Formula; Symmetry; Case; Functional; Remark; Result
β-Si3N4(0001) surface with 6.0 NH2/nm² and 6.0 NH/nm²; -; "reaction N-Ta(NMe2)4* + NH3 → N-Ta(NH2)(NMe2)3* + HNMe2 (co-reactant's ligand exchange; following N-H* + Ta(NMe2)5 → N-Ta(NMe2)4* + HNMe2; the grafted Ta is bonded to one NH of the surface), 1.50 nm² simulation cell"; rev-vdW-DF2//r2SCAN+rVV10; r2SCAN+rVV10 missed its lab check on barriers; "activation barrier from the adsorbed state 0.91 eV; relative energy of the transition state (zero = separated reactants) 0.62 eV; reverse barrier from the adsorbed products 0.76 eV; Ea,overall incl. desorption (largest energy increase from any state to a later one) 0.91 eV"
3C-SiC; F-43m; Sn on C's site; G0W0@r2SCAN + r2SCAN relaxation energies; "not converged with the cell's size; not checked against measurements"; E(+/0) - E_VBM 1.05 eV
GaN (gallium nitride); -; antisite Ga on the N sublattice (GaN), spin-polarized, total moment 2 μB at charge state 0 and 1 μB at charge state -1; HISS; such values missed their lab check; "lattice relaxation energy in charge state 0, starting from the relaxed structure of charge state -1 0.59 eV; dimensionless Huang–Rhys coupling constant S for the defect relaxing in charge state 0 from its charge -1 geometry 14; effective vibrational quantum ħΩ at charge 0 along the generalized coordinate Q between charge states 0 and -1 35 meV; lattice relaxation energy in charge state -1, starting from the relaxed structure of charge state 0 0.59 eV; dimensionless Huang–Rhys coupling constant S for the defect relaxing in charge state -1 from its charge 0 geometry 14; effective vibrational quantum ħΩ at charge -1 along the generalized coordinate Q between charge states 0 and -1 35 meV"
gas-phase formation of TaF4I and AlFI2 from TaF5 and AlI3 via ligand exchange; -; -; collision-limit rate theory on ωB97M-V//ωB97X-D3(BJ); "not checked against measurements; no saddle was found, and the real rate may be far lower"; "log₁₀ of an upper limit to the reaction efficiency per collision at 100 °C in the high-pressure limit -1.3; log₁₀ of an upper limit to the reaction efficiency per collision at 200 °C in the high-pressure limit -0.9; log₁₀ of an upper limit to the reaction efficiency per collision at 300 °C in the high-pressure limit -0.6; log₁₀ of an upper limit to the reaction efficiency per collision at 400 °C in the high-pressure limit -0.4"
gas-phase oxidative addition Ir(MeCp) + CH3OH → IrH(CH3O)(MeCp); -; -; ωB97M-V//ωB97X-D3(BJ); -; "quantum tunnelling correction factor at 100 °C from the Eckart model for the singlet pathway's highest transition state 1; quantum tunnelling correction factor at 200 °C from the Eckart model for the singlet pathway's highest transition state 1; quantum tunnelling correction factor at 300 °C from the Eckart model for the singlet pathway's highest transition state 1; quantum tunnelling correction factor at 400 °C from the Eckart model for the singlet pathway's highest transition state 1"
amorphous In-Ga-Zn oxide (In:Ga:Zn = 2:1:1); -; "O atom (bonded to 1 In, 1 Ga and 1 Zn; 2.82 Å from the defect) at interstitial H (charge +1; as a hydroxyl; nearest metals In at 2.6 Å, In at 2.8 Å, In at 2.8 Å, In at 3.0 Å and Ga at 3.1 Å)"; r2SCAN; "such values missed their lab check; a learned potential made the glass"; "¹⁷O quadrupolar coupling constant C_Q 4.45 MHz; asymmetry parameter η of the electric field gradient tensor 0.13"
gas-phase reaction MoF4(OH) → MoF4 + OH; -; -; PBE0-D3(BJ); not checked against measurements; "ΔH_diss(298 K) of the bond 323.6 kJ/mol; reaction entropy at 298 K and 1 bar 160 J/(mol K)"
Pd_Se defect in a free-standing 2H-WSe2 monolayer; -; -; HSE06; such sites, shapes and spins missed their lab check; "net spin magnetic moment (q = 0) 0.0 μB; d(Pd–W) to the nearest neighbour at q = 0 2.66 Å; Bader net charge on palladium in charge state 0 -0.30 e; net spin magnetic moment (q = -1) 1 μB; d(Pd–W) to the nearest neighbour at q = -1 2.63 Å; Bader net charge on palladium in charge state -1 -0.34 e"
a shorted capacitor of wurtzite Al0.67Sc0.33N (0001) between Pt(111) electrodes; -; 8 cation planes thick, ordered alloy with zigzag chains of the rarer cation, fcc Pt strained to fit the film, abrupt single-domain model, with 2/3 N added for each outermost cation at its top interface, polarized away from the top interface; TASK on r2SCAN+rVV10 geometries; "not checked against measurements; an electrode reconstructed"; Δ(E_CBM − EF) at the top interface relative to the stoichiometric termination 0.48 eV
gas-phase reaction TaCl3 → TaCl2 + Cl; -; -; PBE0-D3(BJ); a ground state's spin is unsure; "ΔH_diss(298 K) of the bond 454.4 kJ/mol; reaction entropy at 298 K and 1 bar 128 J/(mol K)"
amorphous In-Ga oxide (In:Ga = 2:1); -; "O atom (bonded to 3 Ga; 3.56 Å from the defect) at an O vacancy (charge 0; the missing O was bonded to 3 In and 1 Ga; nearest metals In at 1.7 Å, In at 2.0 Å, Ga at 2.2 Å, In at 2.7 Å and Ga at 3.3 Å)"; r2SCAN; "such values missed their lab check; a learned potential made the glass; includes a lasting rearrangement of the glass"; "¹⁷O quadrupolar coupling constant C_Q 5.65 MHz; asymmetry parameter η of the electric field gradient tensor 0.76"
anatase TiO2(101) fluorinated to 10.3 F per nm²; -; reaction Ti* + 4 F* + 2 Hacac(g) → Ti vacancy + TiF2(acac)2(g) + 2 HF(g) at a top Ti atom (originally bonded to 4 O and 2 F), in-plane supercell area: 1.16 nm2; rev-vdW-DF2//r2SCAN+rVV10; r2SCAN+rVV10 missed its lab check on which materials etch; overall energy of reaction per atom etched 2.98 eV
Cu adatom (single) on Cu(111), top layer Cu_3Mo in composition; -; -; transition-state theory on RPBE with PBEsol's prefactor; "not checked against measurements; the added element's arrangement is assumed; the prefactor is assumed, and may be tenfold off"; "rate constant kex(25 °C) per path for exchange with a surface atom 12000 s⁻¹; rate constant kex(100 °C) per path for exchange with a surface atom 580000 s⁻¹; rate constant kex(250 °C) per path for exchange with a surface atom 4.6e+07 s⁻¹; rate constant kex(400 °C) per path for exchange with a surface atom 5.2e+08 s⁻¹"
low-cristobalite SiO2 (101) facet terminated by single silanols at 4.9/nm²; -; "Al atom (in C3H8AlO2; bonded to 2 O, and to 2 O of the surface) of the adsorbed product of the step O-AlMe(OiPr)* + H2O → O-Al(OH)(OiPr)* + CH4 (earlier: AlMe2(OiPr) monomer binds at O-H and loses Me as CH4), θ = 0.61 nm⁻²"; PBEsol ΔSCF on r2SCAN+rVV10 geometries; "its lab check passed, but had no case like this; its calibration, in a metal, may not carry over; the product may have lower forms"; Al 2p3/2 binding energy (referenced to the vacuum level of the adsorbate-free surface, calibrated to one measured line) 79.73 eV
gas-phase electron-impact dissociative ionization MoHF4 + e⁻ → F⁺ + MoHF3 + 2e⁻; -; -; B2GP-PLYP-D3(BJ)//ωB97X-D3(BJ); not checked against measurements; thermochemical onset at 0 K 21.20 eV
OH-covered bixbyite-type Y2O3(111) with 3.1 nm⁻² bridge-bonded OH, after one-for-one Cl-for-OH exchange of 0.5 OH nm⁻²; -; reaction OH(surface) + HCl(g) → Cl(surface) + H2O(g), in-plane supercell area: 1.94 nm2; (RPA+rSE)@PBEsol//r2SCAN+rVV10; "not checked against measurements; rSE may overbind here"; mean ΔE_rxn from zero up to this coverage -0.97 eV
an O vacancy with added NH near the interface of amorphous Al2O3 on amorphous InGaZn4O7; -; 0.1 Å into the amorphous Al2O3 from interface 1; HSE06; "one site in one model; a nearby site is lower; a lower state of another sort isn't counted; a lower structure may be missing; includes a wider rearrangement of the stack; not checked against measurements"; "binding energy (positive if bound) relative to a free NH radical, charge +2 before and after 2.81 eV; energy gain upon attaching a gas-phase NH radical (EF − E_VBM = 0 in amorphous InGaZn4O7) 2.81 eV; binding energy relative to an isolated NH radical (positive if bound) with the Fermi level at midgap of amorphous InGaZn4O7 2.81 eV"
surface reaction HCOOH(ads) → HCOO(ads) + H(ads) on Ru(0001) precovered with 1.9 ethylcyclopentadienyl groups per nm²; -; periodic surface cell of 1.59 square nanometres; harmonic transition-state theory on rev-vdW-DF2; this method missed its lab check on clean surfaces' barriers; "log₁₀ of the forward rate constant kf (s⁻¹) at 200 °C 13.0; log₁₀ of the forward rate constant kf (s⁻¹) at 300 °C 13.1; log₁₀ of the forward rate constant kf (s⁻¹) at 400 °C 13.1; log10(k_rev/s⁻¹) at 300 °C, per site at unit coverages 1.5"
O vacancy holding two H in amorphous Ga2O3; -; per-site values, averaged; DD-PBE0; "a learned potential made the glass; not checked against measurements"; "insertion energy per H into the vacancy from H2 gas, empty charge state 0, filled charge state 0, EF = CBM (negative means favourable) 0.24 eV; insertion energy per H into the vacancy from H2 gas, empty charge state +2, filled charge state 0, EF = CBM (negative means favourable) -1.25 eV"
a-Ta2O5 slab with 4.7 OH per nm² following the reaction MoCl5 → MoCl4(ads) + Cl(ads) (one O migrates from the surface onto Mo during relaxation of the product); -; reaction MoOCl4* + H2 → MoHOCl3* + HCl, 1.27 nm² surface unit cell, gas-phase pressure of 10 Pa; transition-state theory on ωB97M-V//r2SCAN+rVV10; "not checked against measurements; one patch of a glass that a learned potential made; the precursor's own reaction is doubtful; the reference surface relaxed to a lower form; the slab has a lower form"; "Arrhenius parameter Ea for the rate constant from the adsorbed state at 250 °C 1.25 eV; lg(k/s⁻¹) for the reaction starting from the adsorbed state, 250 °C -1.9; log10 of the backward rate constant (s⁻¹) at 250 °C 8.4; decadic logarithm of the reaction probability per incident molecule at 250 °C -14.3"
surface reaction cyclo[CCCHCHCHCH](a) → CHCHCHCHCC(a) on the Mo(111) facet; -; -; optB88-vdW//rev-vdW-DF2; not checked against measurements; reaction energy with each species adsorbed separately -0.24 eV
monoclinic HfO2; P21/c; interstitial H neighboring interstitial N (H(i)–N(i)), charge +2, C1 symmetry, local vibrational mode: the 3rd highest of 4, a bend or wag of H across its bond to N; r2SCAN; the structure may be metastable in r2SCAN; "isotopic shift in harmonic frequency on replacing the defect's ¹⁴N with ¹⁵N -2.8 cm^-1; ¹⁶O → ¹⁸O isotope shift of the harmonic frequency for an O atom 1.44 Å from the defect N atom -3.3 cm^-1"
w-AlN with 25% Y on the cation sublattice, ordered as complete columns parallel to c; -; Al36Y12N48 supercell, cell shape and volume relaxed to zero stress; HSE06; the same calculation in r2SCAN+rVV10 missed its lab check; electromechanical coupling factor kt² 10.5 %
gaseous SbO2Cl; -; name: chlorodioxoantimony; binary-encounter-Bethe (BEB) theory on Hartree-Fock orbitals with an ωB97M-V threshold; not checked against measurements; "total electron-impact ionization cross section at 12 eV 0.0386 Å²; total electron-impact ionization cross section at 15 eV 0.520 Å²; total electron-impact ionization cross section at 20 eV 2.43 Å²; total electron-impact ionization cross section at 30 eV 5.33 Å²; total electron-impact ionization cross section at 50 eV 7.94 Å²; total electron-impact ionization cross section at 70 eV 8.69 Å²"